First-principles data

formula  system  theory  remark  result
otherwise H-passivated Si(110) surface  reaction GeH3* → GeH* + H2(g) (elimination from an adsorbed fragment; the group's H leaves with one of its own H atoms) at two bonded surface atoms (Si-GeH3 and Si-H), 1.25 nm² supercell  r2SCAN+rVV10  not checked against measurements; a higher saddle may lie on the way; the saddle covers only part of the step; the surface rearranged as it relaxed  barrier height 1.71 eV; backward barrier from the adsorbed products 0.41 eV
amorphous SiO2 film surface carrying 4.1 fluorine atoms per nm²  ligand transfer F* + SiHCl(CH3)2 → Cl* + SiHF(CH3)2, which hands Cl to a top Si atom (originally bonded to 3 O and 1 F), 1.45 nm² supercell  HSE06-D3(BJ)//r2SCAN+rVV10  r2SCAN+rVV10 missed its lab check on barriers; one patch of a glass that a learned potential made  E_a from the adsorbed state 1.88 eV; E_TS − E_separated reactants 1.32 eV; backward barrier from the adsorbed product state 1.49 eV; highest overall barrier between any state and a later state, with the desorption step counted 1.88 eV